Computed values

When KMgBO3 [P213] (at 300 K) is calculated with r2SCAN, the phonon thermal conductivity is 2.4 W/mK, the κL (isotopically pure) is 2.4 W/mK, the κph with boundary scattering for 100 nm grains is 2.0 W/mK, the lattice component of thermal diffusivity is 1.1 mm²/s, the CV per unit volume is 2.17 MJ/(m³ K) and the heat-capacity-weighted mean anharmonic linewidth relative to frequency (%) is 3.1.